compound; system; method; remark; initial-state ΔBE(Ga 1s) vs. the Ga mean in the defect-free film [eV]; Ga 1s binding energy shift in the initial-state approximation, relative to the same atom without the defect [eV]
a-InGaZnO4 (cooling rate 270 K/ps); "Ga atom (neighbours O at 1.83, 1.86, 1.88 and 1.95 Å; nearest metal Ga at 2.96 Å; 2.15 Å from the defect) at an O vacancy (charge +2; the missing O was bonded to 1 In, 2 Ga and 1 Zn; nearest metals Ga at 2.1 Å, In at 2.2 Å, Ga at 2.3 Å, Zn at 2.4 Å and Ga at 3.6 Å)"; DFT-r2SCAN; "not checked against measurements; a learned potential made the glass; without the cell's charged background, about 0.2 eV higher per unit of positive charge; with the core hole its sign may differ"; 0.95; 1.04